Formula  Symmetry  Theory  Result
La2Sc2Si2N  I4/mmm  DFT-r2SCAN  N NQCC (absolute value) 0.882 MHz; highest NQR transition frequency for N 0.661 MHz
VPd6Hg intermetallic  P4/mmm  DFT-r2SCAN  Hg NQCC (absolute value) 50.4 MHz; highest NQR transition frequency for Hg 25.2 MHz
KHg(CN)2Cl·H2O  Pnma  r²SCAN+rVV10  Hg NQCC (absolute value) 810 MHz; highest NQR transition frequency for Hg 405 MHz
Ti3MnIr2 intermetallic  P4/mmm  DFT-r2SCAN  Ir NQCC (absolute value) 137 MHz; highest NQR transition frequency for Ir 68.6 MHz
Rb3OsCl8 (rubidium osmium chloride)  P6_3mc  r²SCAN+rVV10  Os NQCC (absolute value) 112 MHz; highest NQR transition frequency for Os 56.1 MHz
CaAuInAl  Cmc21  DFT-r2SCAN  Au NQCC (absolute value) 91.4 MHz; highest NQR transition frequency for Au 52.0 MHz
MgIrB4 (magnesium iridium boride)  Pbam  DFT-r2SCAN  Ir NQCC (absolute value) 167 MHz; highest NQR transition frequency for Ir 85.1 MHz
CaSbTe2F  P4/nmm  r²SCAN+rVV10  Sb NQCC (absolute value) 45.7 MHz; highest NQR transition frequency for Sb 13.7 MHz